First-principles data

the amorphous Al₂O₃/Al₃Pt interface was studied in r2SCAN meta-GGA (remark: a learned potential made the glass; this method failed a lab check: effective work function on HfO₂), where its effective work function equals 3.68 eV.

Within r2SCAN+rVV10 with HSE06 band edges, rhombohedral ScAlCO(011̄2) on top of hexagonal MoSe₂(0001) is found to have an Ev(ScAlCO) - Ev(MoSe₂) of 1.11 eV and an Ec(ScAlCO) - Ec(MoSe₂) of 0.875 eV.

Within evGW0, trigonal In₂Al₄O₉ in P3̄c1 is found to have a calculated Eg of 6.4 eV.

Within r2SCAN+rVV10, the orthorhombic OsAs₂(010)/cubic GaP(110) interface is found to have a work of separation W_sep of 1.83 J/m², a closest atomic contact across the interface of 2.46 angstrom and an interfacial dipole of -0.195 eV.

the tetragonal TiGa₃(101)/rhombohedral MgCO₃(101̄4) interface was studied in r2SCAN+rVV10, where its closest atomic contact across the interface equals 2.22 angstrom and its interfacial dipole equals 0.572 eV.

monoclinic Cu₂GeS₃(010) on top of cubic GeTe(110), lattice match 2 was studied in r2SCAN+rVV10 with HSE06 band edges, where its Ev(Cu₂GeS₃) - Ev(GeTe) equals -0.996 eV and its Ec(Cu₂GeS₃) - Ec(GeTe) equals -0.0471 eV.

Within r2SCAN+rVV10 with HSE06 band edges, Fm-3m VN(100) on P42/mnm TiO2(110) (remark: this method failed a lab check: a barrier's change between two metals on one substrate) is found to have a ΦBn of 0.437 eV and a ΦBp of 2.94 eV.

the cubic FeCo(110)/cubic C(110) interface was studied in r2SCAN+rVV10, where its closest atomic contact across the interface equals 2.07 angstrom.

Within r2SCAN+rVV10, the orthorhombic NaAlF₄(010)/cubic ScNiBi(110) interface is found to have a work of separation W_sep of 0.344 J/m², a closest atomic contact across the interface of 2.44 angstrom and an interfacial dipole of -1.91 eV.

Pnnm Bi2O2S(110) on P-4m2 AlInP2(001) [zincblende (100)] was studied in r2SCAN+rVV10 with HSE06 band edges, where its Ev(Bi₂O₂S) - Ev(AlInP₂) equals -0.527 eV and its Ec(Bi₂O₂S) - Ec(AlInP₂) equals -1.38 eV.

Within r2SCAN meta-GGA, the amorphous HfO₂/MoSi interface (remark: a learned potential made the glass; this method failed a lab check: effective work function on HfO₂) is found to have an effective work function of 4.04 eV.

Within r2SCAN+rVV10, the tetragonal AgAuF₄(101)/tetragonal CuInS₂(101) interface, lattice match 2 is found to have a work of separation W_sep of 1.49 J/m², a closest atomic contact across the interface of 1.99 angstrom and an interfacial dipole of 1.55 eV.